Compound	Symmetry	measured	Theory	Remark	Formation energy per atom [eV per atom]
FeSi₂V	P2₁, No. 4	-	WC	doubtful: it includes the strain energy of another functional's geometry	-0.48
ordered Mg₀.₂Hg₀.₈S	I4̄, No. 82	-	PET-MAD-S 1.6 (machine-learned potential)	-	-0.51
B₂N₃Sc	R32, No. 155	-	r²SCAN+rVV10	-	-1.00
CuNi₅O₈	R3̄m, No. 166	-	PBE+U	-	-0.98
Pb₆S₅Se	P3̄m1, No. 164	-	DFT (LDA)	-	-0.60
CGe₄	I4̄m2, No. 119	-	DFT-PBEsol	-	0.45
rock salt germanium(II) sulfide	Fm3̄m, No. 225	GeS (orthorhombic, Pnma): formation enthalpy -69 kJ/mol	r²SCAN+rVV10	-	-0.23
CaH₆LiTi	F4̄3m, No. 216	-	DFT-PBE	-	-0.16